First-principles data

- CrMnCoSi (space group F4̄3m, no. 216): GGA-PBEsol (remark: doubtful) lowest optical phonon frequency at Γ (imaginary shown as negative) 254.0 cm-1
- MgBeSe2 (space group P3m1), (11-20) surface, 11.6 Å film: PBE0@PBE computed lowest direct band-gap energy E_dir 4.592 eV